{"compound": "H6Mn2Sr", "space_group": "P6/mmm", "method": "HSE06 hybrid DFT", "incompressibility [GPa]": 49}
{"compound": "AgBaSi3", "space_group": "I4mm", "method": "SevenNet-0 (machine-learned potential)", "incompressibility [GPa]": 65}
{"compound": "Al2Fe5", "space_group": "R-3m", "method": "EAM (force field)", "incompressibility [GPa]": 142}
{"compound": "LaInSe3", "space_group": "Pnma", "method": "PET-OMat-S+D3(BJ) (machine-learned potential)", "incompressibility [GPa]": 53}
{"compound": "CsRb3Se2", "space_group": "P-4m2", "method": "DFT (PBEsol)", "incompressibility [GPa]": 15}
{"compound": "BiTe2Ti", "space_group": "P-6m2", "method": "HSE06 hybrid DFT", "incompressibility [GPa]": 49}
{"compound": "ZrWSSe3", "space_group": "P3m1", "method": "GFN1-xTB (tight binding)", "remark": "doubtful: it relaxed to a cell whose proportions differ from the given one's by over 8%", "incompressibility [GPa]": 53}
{"compound": "Nb3TiCN3", "space_group": "P4mm", "method": "PET-OMAD-S (machine-learned potential)", "incompressibility [GPa]": 278}